Calculated properties

## gas-phase reaction InMe2(NiPr2) → InHMe2 + iPrN=CMe2
transition-state theory on ωB97M(2)//PBE0-D3(BJ) results
remark: not checked against measurements
log10 of the high-pressure-limit rate constant in s⁻¹ at 200 °C: -0.6
log10 of the high-pressure-limit rate constant in s⁻¹ at 300 °C: 1.9

## gas-phase reaction AlMe2(NiPr2) → AlHMe2 + iPrN=CMe2
transition-state theory on CCSD(T)//PBE0-D3(BJ) results
remark: not checked against measurements; the saddle lies below the separated products
log10 of the high-pressure-limit rate constant in s⁻¹ at 200 °C: -1.8
log10 of the high-pressure-limit rate constant in s⁻¹ at 300 °C: 0.9
log10 of the high-pressure-limit rate constant in s⁻¹ at 400 °C: 2.8